BiTa₄S₇ in No. 166, long dopant–dopant distance | optB88-vdW | density of states within about 0.4 eV of the Fermi level: 0.511 states/eV per atom
AlWTaTi in No. 99 | PET-OMAD-S (machine-learned potential) (remark: without LO-TO splitting) | highest zone-center phonon frequency: 310 cm-1
Pb₂InI₅ in No. 69, neutral Pb vacancy (site 2 of 2), 32-atom host supercell, chemical potentials taken from the elemental phases | r2SCAN+SOC (remark: doubtful: it includes the strain energy of another functional's geometry) | formation energy: 2.50 eV
NiCsC₂N₂Cl in No. 139, Cu replacing Ni (next to 4 C), 1 out of 4 | r²SCAN | largest spin moment on one atom: 1.647 μB
InAu₂Y in No. 194 | SOGGA | density of states within about 0.2 eV of the Fermi level: 0.489 states/eV per atom
Al₁₂FeMn in No. 38, neutral Al vacancy (next to 9 Al and 2 Mn), 28 atoms per supercell | GGA-PBEsol | density of states within about 0.4 eV of the Fermi level: 0.406 states/eV per atom | spin polarisation near the Fermi level: -5.69 % | net spin moment of the cell: 0.559 μB | largest spin moment on one atom: 0.371 μB
Co₂Ti₂Y in No. 139 | LDA | density of states within about 0.4 eV of the Fermi level: 0.869 states/eV per atom
Ni₂Zr₅ in No. 15 | GGA-PBEsol (remark: without LO-TO splitting) | highest zone-center phonon frequency: 236 cm-1
hcp lithium in No. 194 | WC | density of states within about 0.4 eV of the Fermi level: 0.480 states/eV per atom
(10-11)-oriented In₄Sr₂Ba₃ surface in No. 164, thickness t = 4.6 Å | WC (remark: doubtful: the average over energy may be far from the value at the Fermi level itself, and can even change the other way) | density of states within about 0.2 eV of the Fermi level: 0.939 states/eV per atom
SnPd₂Ca, (001) slab, with a thickness of about 11 Å, orientation given in the ordered crystal's own axes | HSE12 | calculated band gap: 0.00 eV
silicon dichloride in No. 62, P replacing Si, 1 out of 8 | HSE06+D3(BJ) | calculated gap between filled and empty levels: 0.000 eV
AgPdSrSi₂ in No. 119, Ba replacing Sr, 1 out of 5 | HSE | substitution energy: 0.41 eV
(001)-oriented NiIr₄Ru₄ surface in No. 139, thickness t = 3.8 Å | GGA-PBEsol | surface energy: 3.27 J/m2
Ni₅Mn₂Si in No. 55 | HSE12s | density of states within about 0.4 eV of the Fermi level: 0.148 states/eV per atom | spin polarisation near the Fermi level: 47.15 % | largest spin moment on one atom: 4.084 μB
vanadium pentoxide in No. 43, neutral O vacancy (site 3 of 3), 28 atoms per supercell | MS2 | calculated widest gap near the Fermi level: 1.853 eV | calculated gap between filled and empty levels: 0.128 eV; vs measured: undoped V2O5 (Pmmn): band gap = 2.3 eV